| Crystal | Symmetry | System | Functional | Remark | Specific surface energy [J/m²] |
|---|---|---|---|---|---|
| Al4GeSb2Te | I-42m | (101) surface | r²SCAN+rVV10 | - | 0.84 |
| CoOs₃Si₄ | #146 | (31̄2̄1) surface | r2SCAN | - | 2.20 |
| Cu₂ZnSnTe₃Se | #8 | (021) surface | r²SCAN+rVV10 | - | 0.49 |
| Ba₄SiTe₂ | #122 | (332) surface | r2SCAN | - | 0.51 |
| CuGa2AsTe2 | I-4m2 | (101) surface | r²SCAN+rVV10 | may be polar | 0.68 |
| MnSnSi₂O₆ | #15 | (100) surface | r²SCAN+U | - | 0.37 |
| PtGa₃ | #63 | (130) surface | r2SCAN | - | 0.68 |
| PbSbTeSeI | Pnma | (201) surface | r²SCAN+rVV10 | - | 0.23 |